Calculated properties

| formula | space group | functional | remark | heat of formation [eV per atom] | lab value |
|---|---|---|---|---|---|
| monoclinic GeSe3 | P21/m, No. 11 | DFT (LDA) | doubtful: it includes the strain energy of another functional's geometry | -0.05 | - |
| monoclinic Mg2IrO4 | P2/m, No. 10 | DFT-PBEsol | doubtful | -1.67 | - |
| trigonal MgZn2SSe2 | P3m1, No. 156 | RPA@r2SCAN | - | -0.97 | - |
| SrGeF6 | R-3 | DFT-PBEsol | - | -3.13 | - |
| tetragonal NiCu2Al3 | P4/mmm, No. 123 | SevenNet-0 (machine-learned potential) | doubtful: it relaxed to a cell whose proportions differ from the given one's by over 8% | -0.37 | - |
| tetragonal U2RhIn8 | P4/mmm, No. 123 | DFT-PBEsol | not the ground state | -0.10 | - |
| monoclinic VCuTe2 | P21/m, No. 11 | PET-OMat-S (machine-learned potential) | - | -0.24 | - |
| monoclinic PbSnSTe | P2/m, No. 10 | DFT-PBEsol | - | -0.39 | - |
| YCrRh6 | P4/mmm | DFT-HSE06 | - | -0.22 | - |
| tetragonal FeIr4In3 | P4/mmm, No. 123 | DFT-r2SCAN | - | -0.11 | - |
| monoclinic In3Ga4AlAs8 | Pm, No. 6 | DFT-r2SCAN | - | -0.42 | - |
| YRu2BP | Cmcm | DFT-HSE06 | - | -0.87 | - |
| tetragonal Au5Ag4 | I4/mmm, No. 139 | OFR2 | doubtful: it includes the strain energy of another functional's geometry | -0.05 | - |
| orthorhombic Ti5In3 | Cmmm, No. 65 | DFT-PBEsol | - | -0.16 | - |
| cubic RbTlCu2H4 | F-43m, No. 216 | PET-OMat-S (machine-learned potential) | - | 0.06 | - |
| tetragonal InGeTe2 | P4/mmm, No. 123 | DFT-r2SCAN | - | -0.17 | - |
| trigonal Mg3Hg3S2Te4 | P3m1, No. 156 | PET-MAD-S 1.6 (machine-learned potential) | - | -0.70 | - |
| rhombohedral ZnInPTe | R3m, No. 160 | optPBE-vdW | - | -0.34 | - |
| orthorhombic Sn3S2Te | Immm, No. 71 | r2SCAN-L | - | -0.33 | - |
| Cs4MgAs2 | R-3m | WC | doubtful: it includes the strain energy of another functional's geometry | -0.42 | - |
| monoclinic HfSn2S5Se | Cm, No. 8 | vdW-DF-cx | doubtful: it includes the strain energy of another functional's geometry | -0.89 | - |
| Cu4Al3 | Immm | AM05 | doubtful: it includes the strain energy of another functional's geometry | -0.17 | - |
| monoclinic Hf2SnO | Cc, No. 9 | DFT (LDA) | - | -1.61 | - |
| Be4HgTe5 | I-4m2 | DFT-r2SCAN | - | -0.37 | - |
| monoclinic C7H4Br2S | P21/m, No. 11 | DFT (LDA) | doubtful: it includes the strain energy of another functional's geometry | 0.10 | - |
| hexagonal TiTe2 | P63/mmc, No. 194 | vdW-DF-cx | doubtful: it includes the strain energy of another functional's geometry | -0.61 | TiTe2 (P-3m1): formation enthalpy = -50.9 kcal/mol |
| orthorhombic ScPd5Ge2 | Immm, No. 71 | DFT-PBEsol | - | -0.59 | - |
| trigonal TaZr2Se4Te2 | P3m1, No. 156 | SCAN+rVV10 | - | -1.00 | - |
| orthorhombic CdHg3MgSe5 | C2221, No. 20 | DFT-HSE06 | - | -0.61 | - |
| tetragonal CaGe2 | P42/mnm, No. 136 | DFT-HSE06 | doubtful: it includes the strain energy of another functional's geometry | 0.12 | - |
| monoclinic Pb2Ta2O7 | C2/m, No. 12 | WC | doubtful: it includes the strain energy of another functional's geometry | -2.27 | - |
| cubic ZnNi3O4 | Pm-3n, No. 223 | DFT-r2SCAN | - | -1.12 | - |